Computed values

Pd3Tl2Se2 (space group R-3m), (0001) surface by DFT (r2SCAN) => workfunction 4.5 eV
B5CoNdO10 (space group P21/c, No. 14) by r²SCAN+U => formation energy per atom -2.8 eV atom⁻¹
AgMg2Sc2 (space group I4/mmm, No. 139) by DFT (r2SCAN) => calculated electronic band gap 0.0 eV
In2Rh3Tb (space group P-3m1, No. 164) by DFT (r2SCAN) => formation energy per atom -0.7 eV atom⁻¹